DFT results

Calculations on monoclinic SnZr4InN4 (#8) with DFT-PBEsol yield a formation energy of -1.07 eV per atom.

Calculations on Cs6RbKHg4P4 (Cm) with DFT-r2SCAN (remark: doubtful: it includes the strain energy of another functional's geometry) yield a formation energy of -0.32 eV per atom.

With DFT-PBEsol, we obtain for cubic NiCdRbCsF6 (#216) (spins ferromagnetic) a formation energy of -2.28 eV per atom.

Calculations on hexagonal Ti2Se (#194) with AM05 yield a formation energy of -0.76 eV per atom.

With DFT-HSE06, we obtain for tetragonal PdIrLaSb2 (#129) (remark: doubtful: it includes the strain energy of another functional's geometry) a formation energy of -1.06 eV per atom.

Calculations on tetragonal In3NiCo2 (#139) (I4/mmm order with 56% unlike pairs) with MACE-MPA-0 (machine-learned potential) yield a formation energy of 0.05 eV per atom.

With rVV10, we obtain for C10H10I2CdN6O2 (P-1) a formation energy of -0.28 eV per atom.

With DFT-PBEsol, we obtain for Ta4GaGeC2 (P-6m2) a formation energy of -0.57 eV per atom.

Calculations on SnBiTe3 (P21/m) with rev-vdW-DF2 yield a formation energy of -0.21 eV per atom.

Calculations on cubic CaSiSe3 (#221) with DFT-r2SCAN yield a formation energy of -0.67 eV per atom.

With r2SCAN+D3(BJ), we obtain for rhombohedral ZnAg2Ti4Mg (#166) a formation energy of 0.06 eV per atom.

With BEEF-vdW, we obtain for Ag4Al (R-3m) a formation energy of 0.00 eV per atom.

With DFT-PBEsol, we obtain for monoclinic Sn2Cu4Te5S (#8) a formation energy of -0.08 eV per atom.

With DFT (LDA), we obtain for triclinic C12H10Cl2CdN2O4 (#2) (remark: doubtful: it includes the strain energy of another functional's geometry) a formation energy of -0.49 eV per atom.

With DFT-HSE06, we obtain for orthorhombic Al3As2Sb (#71) a formation energy of -0.17 eV per atom.

Calculations on trigonal Ir2RuSi2 (#164) with DFT (LDA) yield a formation energy of -0.55 eV per atom.

Calculations on tetragonal Ga4Au3PdY2 (#115) with PET-OMat-S (machine-learned potential) yield a formation energy of -0.66 eV per atom.

With r2SCAN+D3(BJ), we obtain for trigonal AlGa7TeSe7 (#156) a formation energy of -0.65 eV per atom.

With rev-vdW-DF2, we obtain for trigonal SnSi4C (#156) a formation energy of 0.28 eV per atom.

With PET-OMAD-S (machine-learned potential), we obtain for tetragonal Sb2PBi (#122) a formation energy of 0.19 eV per atom.

With GAM, we obtain for Pt5SnP (P4/mmm) a formation energy of -0.50 eV per atom.

With DFT-PBEsol, we obtain for orthorhombic Sn3Si (#51) a formation energy of 0.10 eV per atom.

Calculations on orthorhombic copper silver sulfide (#63) with DFT-r2SCAN yield a formation energy of -0.19 eV per atom.

With DFT (LDA), we obtain for cubic potassium tetrathioarsenate (#217) a formation energy of -0.97 eV per atom.

Calculations on rhombohedral SnIr3Ca2 (#166) with MACE-MPA-0 (machine-learned potential) yield a formation energy of -0.47 eV per atom.

With MACE-MPA-0 (machine-learned potential), we obtain for tetragonal InPt2U (#139) a formation energy of -0.58 eV per atom.

Calculations on orthorhombic HgAg2SiS4 (#31) with MACE-MPA-0 (machine-learned potential) yield a formation energy of -0.35 eV per atom.

Calculations on Li2CaMgF6 (R3) with DFT-PBEsol yield a formation energy of -3.40 eV per atom.

With DFT-r2SCAN, we obtain for trigonal MoY2Sr3O9 (#164) a formation energy of -3.15 eV per atom.

With DFT-HSE06, we obtain for CaMg2CdSe4 (Fmmm) a formation energy of -1.36 eV per atom.

With DFT (LDA), we obtain for trigonal PtSnWS6 (#156) (remark: doubtful: it includes the strain energy of another functional's geometry) a formation energy of -0.52 eV per atom.

Calculations on trigonal SnHfZrSe6 (#156) with rev-vdW-DF2 yield a formation energy of -1.01 eV per atom.